First-principles data

| compound | system | method | remark | XPS chemical shift ΔE_b of the O 1s level relative to its mean in the defect-free film [eV] |
|---|---|---|---|---|
| low-density non-crystalline InGaZnO4 (mass density 4.75 g/cm³) | O atom (of a hydroxyl; neighbours Ga at 1.94 Å (which has 4 O), Zn at 2.07 Å (4 O), Zn at 2.44 Å (5 O); H at 0.990 Å; 0.99 Å from the defect) at interstitial H (charge -1; as a hydroxyl; nearest metals Ga at 2.4 Å, Ga at 2.5 Å, Zn at 2.5 Å, Zn at 3.2 Å and In at 3.4 Å) | r²SCAN ΔSCF | a learned potential made the glass; metals trap two of the electrons, and in HSE06 such forms are almost never as stable as charge +1; includes a lasting rearrangement of the glass; without the cell's charged background, about 0.2 eV higher per unit of positive charge | 1.52 |